| crystal | symmetry | method | ΔH$_f$ [eV/atom] |
|---|---|---|---|
| AgRu$_3$Y$_2$ | R-3m, #166 | PBEsol | -0.18 |
| Lu3Fe2Co6Ni | R-3m | PBEsol | -0.23 |